formula	system	method	remark	result
amorphous In-Ga-Zn-O (In:Ga:Zn = 3:2:1)	O atom (bonded to 2 In and 2 Zn; 3.40 Å from the defect) at an O vacancy holding one H (charge -1; as H on metal; the missing O was bonded to 2 In, 1 Ga and 1 Zn; nearest metals Ga at 2.1 Å, In at 2.1 Å, Zn at 2.5 Å, In at 2.5 Å and In at 3.6 Å)	r²SCAN	such values missed their lab check; a learned potential made the glass; metals trap two of the electrons, and in HSE06 such forms are almost never as stable as charge +1; includes a lasting rearrangement of the glass	¹⁷O C_Q 2.03 MHz; EFG tensor asymmetry 0.09
amorphous In-Zn oxide (In:Zn = 2:1)	O atom (bonded to 3 In; 3.25 Å from the defect) at interstitial H (charge -1; as a hydroxyl; nearest metals Zn at 2.5 Å, Zn at 2.6 Å, In at 2.7 Å, In at 2.8 Å and In at 2.9 Å)	LAK on r2SCAN geometries	such values missed their lab check; a learned potential made the glass; metals trap two of the electrons, and in HSE06 such forms are almost never as stable as charge +1; includes a lasting rearrangement of the glass	¹⁷O C_Q 3.46 MHz
amorphous InGaZnO4	O atom (bonded to 1 In and 3 Zn; 2.80 Å from the defect) at an O vacancy holding one H (charge -1; as H on metal; the missing O was bonded to 3 In and 1 Zn; nearest metals In at 1.7 Å, Zn at 1.7 Å, In at 2.1 Å, In at 2.5 Å and Ga at 3.6 Å)	HSE06 on r2SCAN geometries	such values missed their lab check; a learned potential made the glass; it may ionize in a larger cell; metals trap two of the electrons, and in HSE06 such forms are almost never as stable as charge +1	¹⁷O C_Q 3.30 MHz
amorphous In-Ga-Zn-O (In:Ga:Zn = 2:1:1)	O atom (bonded to 1 In, 1 Ga and 2 Zn; 3.30 Å from the defect) at interstitial H (charge +1; as a hydroxyl; nearest metals Ga at 2.3 Å, In at 2.6 Å, In at 2.8 Å, Ga at 3.1 Å and In at 3.2 Å)	HSE06 on r2SCAN geometries	such values missed their lab check; a learned potential made the glass; includes a lasting rearrangement of the glass; the sign means little, as η is near 1	¹⁷O C_Q -4.34 MHz
amorphous In-Ga-Zn-O (In:Ga:Zn = 5:1:3)	O atom (bonded to 2 In and 1 Zn; to 2 In and 2 Zn without the defect; 2.33 Å from the defect) at an O vacancy holding one H (charge -1; as H on metal; the missing O was bonded to 4 In; nearest metals In at 1.7 Å, In at 1.8 Å, In at 2.2 Å, In at 2.4 Å and Zn at 3.2 Å)	r²SCAN	such values missed their lab check; a learned potential made the glass; it may ionize in a larger cell; metals trap two of the electrons, and in HSE06 such forms are almost never as stable as charge +1	¹⁷O C_Q 4.73 MHz; EFG tensor asymmetry 0.42
amorphous In-Ga mixed oxide with a molar In-to-Ga ratio of 1:5	O atom (bonded to 3 Ga; to 1 In and 3 Ga without the defect; 3.64 Å from the defect) at an O vacancy (charge 0; the missing O was bonded to 1 In and 2 Ga; nearest metals In at 1.4 Å, Ga at 1.5 Å, Ga at 2.5 Å, In at 3.4 Å and Ga at 3.6 Å)	LAK on r2SCAN geometries	such values missed their lab check; a learned potential made the glass	¹⁷O C_Q 5.25 MHz
amorphous In-Ga mixed oxide with a molar In-to-Ga ratio of 2:1	O atom (bonded to 2 In and 1 Ga; to 3 In and 1 Ga without the defect; 2.15 Å from the defect) at an O vacancy (charge +2; the missing O was bonded to 2 In and 1 Ga; nearest metals Ga at 2.1 Å, In at 2.3 Å, In at 2.4 Å, In at 3.4 Å and In at 3.6 Å)	LAK on r2SCAN geometries	such values missed their lab check; a learned potential made the glass	¹⁷O C_Q 5.04 MHz
amorphous In-Zn mixed oxide with a molar In-to-Zn ratio of 1:2	O atom (bonded to 4 Zn; 3.09 Å from the defect) at an O vacancy (charge 0; the missing O was bonded to 1 In and 3 Zn; nearest metals Zn at 1.6 Å, In at 1.6 Å, Zn at 2.2 Å, Zn at 2.8 Å and In at 3.3 Å)	LAK on r2SCAN geometries	such values missed their lab check; a learned potential made the glass; it may ionize in a larger cell	¹⁷O C_Q 1.29 MHz
amorphous In-Ga mixed oxide with a molar In-to-Ga ratio of 1:1	O atom (bonded to 1 In and 3 Ga; to 1 In and 2 Ga without the defect; 2.63 Å from the defect) at interstitial H (charge -1; as H on metal; nearest metals Ga at 1.7 Å, Ga at 2.0 Å, In at 3.1 Å, In at 3.1 Å and In at 3.3 Å)	HSE06 on r2SCAN geometries	such values missed their lab check; a learned potential made the glass; usually not the lowest form at this charge	¹⁷O C_Q 2.13 MHz
amorphous In-Ga oxide (In:Ga = 1:2)	O atom (bonded to 4 In; 3.53 Å from the defect) at interstitial H (charge -1; as a hydroxyl; nearest metals Ga at 2.4 Å, Ga at 2.5 Å, Ga at 2.6 Å, Ga at 2.6 Å and In at 2.8 Å)	LAK on r2SCAN geometries	such values missed their lab check; a learned potential made the glass; metals trap two of the electrons, and in HSE06 such forms are almost never as stable as charge +1; includes a lasting rearrangement of the glass	¹⁷O C_Q 3.11 MHz
amorphous In-Ga-Zn-O (In:Ga:Zn = 1:3:2)	O atom (bonded to 2 In and 1 Ga; 2.61 Å from the defect) at an O vacancy (charge +2; the missing O was bonded to 2 Ga and 1 Zn; nearest metals Ga at 2.0 Å, Zn at 2.2 Å, Ga at 2.2 Å, Ga at 2.9 Å and Ga at 2.9 Å)	r²SCAN	such values missed their lab check; a learned potential made the glass	¹⁷O C_Q 4.97 MHz; EFG tensor asymmetry 0.53
amorphous In-Ga-Zn-O (In:Ga:Zn = 1:4:1)	O atom (bonded to 2 In and 1 Ga; 3.24 Å from the defect) at an O vacancy with one H 2.0 Å away (charge -1; as H on metal; the missing O was bonded to 1 In and 2 Ga; the metals nearest to the vacant site are Ga at 1.5 Å, In at 1.6 Å, Ga at 2.3 Å, Ga at 3.3 Å and Zn at 3.6 Å)	r²SCAN	such values missed their lab check; a learned potential made the glass; metals trap two of the electrons, and in HSE06 such forms are almost never as stable as charge +1	¹⁷O C_Q 5.55 MHz; EFG tensor asymmetry 0.27
amorphous In-Zn mixed oxide with a molar In-to-Zn ratio of 1:3	O atom (bonded to 3 In and 1 Zn; 2.88 Å from the defect) at interstitial H (charge -1; as H on metal; nearest metals Zn at 1.6 Å, In at 1.9 Å, Zn at 2.4 Å, Zn at 3.1 Å and Zn at 3.4 Å)	r²SCAN	such values missed their lab check; a learned potential made the glass; usually not the lowest form at this charge	¹⁷O C_Q 2.10 MHz; EFG tensor asymmetry 0.85
amorphous In-Ga-Zn oxide (In:Ga:Zn = 1:1:2)	O atom (bonded to 1 Ga and 2 Zn; to 1 Ga and 3 Zn without the defect; 1.80 Å from the defect) at an O vacancy holding two H (charge +2; as one H on metal and a hydroxyl; the missing O was bonded to 2 In and 2 Zn; nearest metals Zn at 1.9 Å, In at 2.2 Å, In at 2.5 Å, Zn at 2.6 Å and Ga at 3.3 Å)	LAK on r2SCAN geometries	such values missed their lab check; a learned potential made the glass	¹⁷O C_Q 4.16 MHz
amorphous In-Ga-Zn-O (In:Ga:Zn = 10:1:1)	O atom (bonded to 3 In; 3.73 Å from the defect) at an O vacancy (charge +2; the missing O was bonded to 3 In and 1 Ga; nearest metals Ga at 2.0 Å, In at 2.3 Å, In at 2.4 Å, In at 2.9 Å and In at 3.5 Å)	r²SCAN	such values missed their lab check; a learned potential made the glass; includes a lasting rearrangement of the glass	¹⁷O C_Q 5.24 MHz; EFG tensor asymmetry 0.20
amorphous In-Zn oxide (In:Zn = 1:1)	O atom (bonded to 4 In; 2.96 Å from the defect) at interstitial H (charge +1; as a hydroxyl; nearest metals Zn at 2.5 Å, In at 2.6 Å, In at 2.6 Å, In at 2.7 Å and In at 3.1 Å)	r²SCAN	such values missed their lab check; a learned potential made the glass; includes a lasting rearrangement of the glass	¹⁷O C_Q 1.78 MHz; EFG tensor asymmetry 0.85
amorphous In-Ga-Zn oxide (In:Ga:Zn = 2:3:1)	O atom (bonded to 3 In and 1 Zn at 2.04 to 2.31 Å), defect-free, quenched sample 4	HSE06 on r2SCAN geometries	such values missed their lab check; a learned potential made the glass	¹⁷O C_Q -4.10 MHz
amorphous In-Zn mixed oxide with a molar In-to-Zn ratio of 5:1	O atom (bonded to 3 In; 3.65 Å from the defect) at an O vacancy holding one H (charge -1; as H on metal; the missing O was bonded to 3 In; nearest metals In at 1.7 Å, In at 2.0 Å, In at 2.3 Å, In at 2.9 Å and Zn at 3.4 Å)	r²SCAN	such values missed their lab check; a learned potential made the glass; the structure isn't a minimum in HSE06; it may ionize in a larger cell; metals trap two of the electrons, and in HSE06 such forms are almost never as stable as charge +1	¹⁷O C_Q 3.64 MHz; EFG tensor asymmetry 0.73
amorphous In2O3	O atom (bonded to 4 In; 3.54 Å from the defect) at an O vacancy with one H 2.8 Å away (charge -1; as H on metal; the missing O was bonded to 4 In; the metals nearest to the vacant site are In at 1.8 Å, In at 2.1 Å, In at 2.1 Å, In at 2.6 Å and In at 3.7 Å)	HSE06 on r2SCAN geometries	such values missed their lab check; a learned potential made the glass; it may ionize in a larger cell; metals trap two of the electrons, and in HSE06 such forms are almost never as stable as charge +1	¹⁷O C_Q 2.58 MHz
amorphous Ga-Zn mixed oxide with a molar Ga-to-Zn ratio of 2:1	O atom (bonded to 1 Ga and 3 Zn at 1.90 to 2.03 Å), defect-free, melt-quenched sample 6	HSE06 on r2SCAN geometries	such values missed their lab check; a learned potential made the glass	¹⁷O C_Q -3.35 MHz
amorphous In-Zn mixed oxide with a molar In-to-Zn ratio of 1:5	O atom (neighbours Zn at 1.89 Å (which has 4 O), Zn at 1.95 Å (4 O), Zn at 1.98 Å (4 O), Zn at 2.05 Å (4 O); 3.9 Å from the defect) at an O vacancy (charge +2; the missing O was bonded to 2 In and 2 Zn; nearest metals In at 2.2 Å, Zn at 2.2 Å, In at 2.4 Å, Zn at 2.5 Å and Zn at 3.2 Å)	r²SCAN	such values missed their lab check; a learned potential made the glass; the structure isn't a minimum in HSE06	¹⁷O C_Q -1.68 MHz; EFG tensor asymmetry 0.81
amorphous Ga2O3	O atom (bonded to 3 Ga; 3.29 Å from the defect) at an O vacancy (charge +2; the missing O was bonded to 3 Ga; nearest metals Ga at 1.6 Å, Ga at 2.1 Å, Ga at 2.2 Å, Ga at 3.1 Å and Ga at 3.3 Å)	LAK on r2SCAN geometries	such values missed their lab check; a learned potential made the glass; includes a lasting rearrangement of the glass	¹⁷O C_Q 3.43 MHz
amorphous In-Ga-Zn-O (In:Ga:Zn = 4:1:1)	O atom (bonded to 2 In and 1 Ga at 1.84 to 2.10 Å), defect-free, melt-quenched sample 5	HSE06 on r2SCAN geometries	such values missed their lab check; a learned potential made the glass	¹⁷O C_Q 6.27 MHz
amorphous In-Ga-Zn oxide (In:Ga:Zn = 1:1:4)	O atom (of a hydroxyl; neighbours Zn at 2.03 Å (which has 5 O), Zn at 2.06 Å (4 O), In at 2.33 Å (6 O); H at 0.997 Å; 1.0 Å from the defect) at interstitial H (charge +1; as a hydroxyl; nearest metals Zn at 2.4 Å, In at 2.5 Å, Zn at 2.5 Å, In at 2.6 Å and Zn at 2.7 Å)	r²SCAN	such values missed their lab check; a learned potential made the glass; includes a lasting rearrangement of the glass	¹⁷O C_Q -4.82 MHz; EFG tensor asymmetry 0.64
amorphous Ga-Zn mixed oxide with a molar Ga-to-Zn ratio of 5:1	O atom (bonded to 3 Ga at 1.81 to 1.94 Å), defect-free, melt-quenched sample 5	HSE06 on r2SCAN geometries	such values missed their lab check; a learned potential made the glass	¹⁷O C_Q 5.17 MHz
amorphous Ga-Zn oxide (Ga:Zn = 1:1)	O atom (bonded to 1 Ga and 3 Zn; 3.63 Å from the defect) at an O vacancy holding one H (charge -1; as H on metal; the missing O was bonded to 2 Ga and 2 Zn; nearest metals Ga at 1.1 Å, Ga at 1.7 Å, Zn at 2.3 Å, Zn at 2.4 Å and Zn at 3.5 Å)	LAK on r2SCAN geometries	such values missed their lab check; a learned potential made the glass; metals trap two of the electrons; the sign means little, as η is near 1	¹⁷O C_Q -2.29 MHz
amorphous In-Ga-Zn-O (In:Ga:Zn = 3:1:1)	O atom (bonded to 3 In and 1 Zn at 1.92 to 2.34 Å), defect-free, melt-quenched sample 5	HSE06 on r2SCAN geometries	such values missed their lab check; a learned potential made the glass	¹⁷O C_Q 1.75 MHz
amorphous In-Ga-Zn-O (In:Ga:Zn = 5:1:6)	O atom (bonded to 2 In and 2 Zn; 2.53 Å from the defect) at an O vacancy holding one H (charge -1; as H on metal; the missing O was bonded to 3 In and 1 Zn; nearest metals Zn at 1.7 Å, In at 1.9 Å, In at 2.7 Å, Zn at 3.1 Å and In at 3.2 Å)	r²SCAN	such values missed their lab check; a learned potential made the glass; metals trap two of the electrons, and in HSE06 such forms are almost never as stable as charge +1	¹⁷O C_Q 2.28 MHz; EFG tensor asymmetry 0.12
amorphous Ga-Zn mixed oxide with a molar Ga-to-Zn ratio of 1:5	O atom (bonded to 2 Ga and 1 Zn at 1.86 to 2.04 Å), defect-free, melt-quenched sample 6	HSE06 on r2SCAN geometries	such values missed their lab check; a learned potential made the glass	¹⁷O C_Q 4.42 MHz
amorphous In-Ga-Zn-O (In:Ga:Zn = 1:2:1)	O atom (bonded to 1 In, 1 Ga and 1 Zn at 1.86 to 2.14 Å), defect-free, melt-quenched sample 5	HSE06 on r2SCAN geometries	such values missed their lab check; a learned potential made the glass	¹⁷O C_Q 2.76 MHz
amorphous In-Ga mixed oxide with a molar In-to-Ga ratio of 3:1	O atom (bonded to 2 In and 2 Ga; 2.74 Å from the defect) at an O vacancy (charge +2; the missing O was bonded to 3 In; nearest metals In at 2.4 Å, In at 2.6 Å, In at 2.8 Å, In at 2.8 Å and Ga at 2.9 Å)	r²SCAN	such values missed their lab check; a learned potential made the glass	¹⁷O C_Q 4.36 MHz; EFG tensor asymmetry 0.02
amorphous Ga-Zn oxide (Ga:Zn = 1:2)	O atom (bonded to 1 Ga and 2 Zn; 3.15 Å from the defect) at an O vacancy with one H 3.9 Å away (charge -1; as H on metal; the missing O was bonded to 1 Ga and 3 Zn; the metals nearest to the vacant site are Zn at 1.5 Å, Zn at 1.6 Å, Zn at 1.8 Å, Zn at 2.0 Å and Zn at 3.3 Å)	HSE06 on r2SCAN geometries	such values missed their lab check; a learned potential made the glass; metals trap two of the electrons, and in HSE06 such forms are almost never as stable as charge +1; the sign means little, as η is near 1	¹⁷O C_Q -4.43 MHz